DFT results

1. (NS2F4)(AsF6) (space group P1): r²SCAN+D4 ΔH_f -1.74 eV/atom
2. BaSn(BO3)2 (space group R-3): r²SCAN+rVV10 shear modulus 43.1 GPa, Young's modulus E 115 GPa